r²SCAN ΔSCF on r²SCAN+rVV10 geometries predicts that a surface Zn atom (bonded to 3 O, and to N of the adsorbate; 1.1 Å below the adsorbate-free surface's top heavy atom) beside the adsorbed product of the step O-H* + In(NMe2)3 → O-In(NMe2)2* + HNMe2 on hydroxylated wurtzite ZnO(0001), with 5.6 bridging OH per nm² (coverage 0.92 per nm²) (remark: its lab check passed, but had no case like this; the slab has an unscreened polarization field; the slab's own field lowers the top's lines by roughly 0.2 eV against the substrate's; the product may have lower forms) has a ΔBE_initial(Zn 2p3/2) vs. substrate peak of 0.18 eV.